Simulation summary

Formula  System  Method  Remark  Result
bare Ru(0001) slab  TiCl4 adsorbed on a full inhibitor layer of aniline (bound by aniline → C6H6N* + ½ H2; 1.9 per nm²), 1.57 nm² periodic slab model  optB88-vdW//r²SCAN+rVV10  not checked against measurements  adsorption energy of the intact molecule, negative when bound -2.26 eV
clean AlN(10-10)  surface Al atom (bonded to 3 N, and to Cl of the adsorbate; 0.1 Å above the adsorbate-free surface's top heavy atom) beside the adsorbed product of the step MoO2Cl2 → MoO2Cl* + Cl*, at a coverage of 1.08/nm²  r²SCAN+rVV10  the product may have lower forms  minimum bond distance r<sub>min</sub>(Al–N) 1.88 Å; longest Al–N bond length 1.92 Å; surface–adsorbate Al–Cl bond length 2.17 Å
wurtzite AlN with Mg on 16.7% of the cation sites and Ta on 8.33% of the cation sites  (0001) film at -1% biaxial strain, one quasi-random Al36Mg8Ta4N48 cell, single domain  r²SCAN+rVV10  -  clamped-ion piezoelectric constant e33 -0.50 C m⁻²; e33 (internal-strain contribution) 2.08 C m⁻²; C33 (clamped-ion) 445 GPa
gaseous TiClBr3  name: tribromochlorotitanium  ωB97M-V//ωB97X-D3(BJ)  -  VIE 10.73 eV